DFT results

At the r2SCAN+rVV10 level, WSe2 (6 layers, AbA CaC AbA CaC AbA BcB) (site letters run upward through the stack, cations lowercase and anions uppercase) (remark: not checked against measurements) shows a mean electrostatic potential at the atomic positions in layer 2 referenced to that in layer 1 (bottom layer counted first) of 54.1 mV, a sheet density of electrons donated by layer 1 to layer 2 above of -1.53 ×10¹² cm⁻², a mean electrostatic potential at the atomic positions in layer 3 referenced to that in layer 2 (bottom layer counted first) of -46.7 mV, a sheet density of electrons donated by layer 2 to layer 3 above of 1.50 ×10¹² cm⁻², a mean electrostatic potential at the atomic positions in layer 4 referenced to that in layer 3 (bottom layer counted first) of 47.0 mV and a sheet density of electrons donated by layer 3 to layer 4 above of -1.50 ×10¹² cm⁻².

According to DFT (r2SCAN), a Zn atom (bonded to 5 O; 3.55 Å from the defect) at interstitial H (charge +1; as a hydroxyl; nearest metals Ga at 2.4 Å, Ga at 2.6 Å, Ga at 2.6 Å, In at 2.6 Å and In at 2.9 Å) in amorphous In-Ga-Zn oxide (In:Ga:Zn = 3:2:1) (remark: not checked against measurements; a learned potential made the glass; without the cell's charged background, about 0.2 eV higher per unit of positive charge; with the core hole its sign may differ) has an initial-state Zn 1s core-level binding energy shift relative to the Zn average in the defect-free film of -0.20 eV and an initial-state chemical shift of the Zn 1s XPS binding energy from the same atom's defect-free value of 0.14 eV.

At the DFT (r2SCAN) level, the recoil ejection of Si from the surface of β-Si3N4(10-10), initially bare, with 2 N replaced by 3 O at 3.0 per nm² (Si kicked along the outward surface normal, bonded by 2 Si-N and 2 Si-O bonds, 0.88 Å beneath the topmost atom, 1.32 nm² supercell, T = 0 K) (remark: on a coarse k-mesh that may miss the band edges) shows a theoretical slab band gap before the recoil of 3.65 eV.

At the ωB97X-D3(BJ) level, gaseous Mn(NH2)(CO)3⁻ (doublet, anion of: amidotricarbonylmanganese) shows a zero point energy (ZPE) of 1.346 eV.

According to RPBE ΔSCF on r2SCAN+rVV10 geometries, an Al atom (bonded to O and 2 C, and to 2 Ni of the surface) of intact adsorbed AlMe2(OiPr) on clean NiSi(010) (Pnma setting, b the shortest axis) (adsorbate coverage of 0.44 per nm²) (remark: not checked against measurements; the thin slab distorts; the surface is metastable, as it has a lower form; at best metastable, as a reacted form is lower) has a core-level Al 2p3/2 binding-energy shift (relative to Al bonded to O and 2 C in gaseous AlMe2(OiPr), after adding the adsorbate-free surface's work function) of -1.66 eV.

According to ωB97M-V/SMD//B3LYP-D4, Zr-O bond breaking by aqueous HF/H3O⁺ etchant in the ZrF3-OSi(OH)3 cluster model of Zr silicate (1 M pre-complexed etchant, +3 explicit H2O, new metal-ligand bond forms first) (remark: this method missed its lab check; includes the metal's uptake of water; the metal may hold too few waters; forms with a further bridge, which can be much lower, were left out) has a relative Gibbs energy of TS4 (Zr-O bond breaking, 25 °C, separated reactants set to zero) of -58.0 kJ mol⁻¹ and a G_rel of the product complex (25 °C, reference: infinitely separated reactants) of -73.5 kJ mol⁻¹.

According to HSE06 on r2SCAN geometries, substitutional Ge on the Al site at a perfect basal ⟨a⟩ screw dislocation in hexagonal AlN in No. 186 (Burgers vector 1/3⟨11-20⟩, line along ⟨11-20⟩, core structure: shuffle set, in the middle of a six-membered ring, one defect per 12.4 Å of line) (remark: the same calculation in r2SCAN missed its lab check in Si) has a binding energy to the dislocation in charge state +1 (positive = attractive) of 0.12 eV and a binding energy to the dislocation in charge state -1 (positive = attractive) of 2.12 eV.

At the optB86b-vdW on r2SCAN geometries level, zinc diffusion via vacancies in orthorhombic TiSi2 in No. 63 (on the Si site, paired with a V_Si, axes a < c < b) (remark: not checked against measurements) shows an impurity–vacancy binding energy (positive if attractive) of -0.12 eV.